Simulation summary

compound	space group	system	theory	remark	⁸⁷Sr quadrupolar coupling constant C$_{Q}$ [MHz]	EFG asymmetry parameter η	N↑ − N↓ in the atom's Voronoi cell [electrons]	s-projected spin magnetization within the atom's PAW sphere [electrons]	N$_{d}$↑ − N$_{d}$↓ in the atom's PAW sphere [electrons]
tetragonal SrTiO3	I4/mcm	vacancy of Sr, charge -1, spin 1/2, about C1 symmetry, nucleus: Sr with 12 O at 2.62 to 2.87 Å, 2.72 Å from the atom with the most spin	HSE06	this charge is never the stable one; some of the distortion may be the host's own	6.09	0.35	-0.004	-0.001	-0.003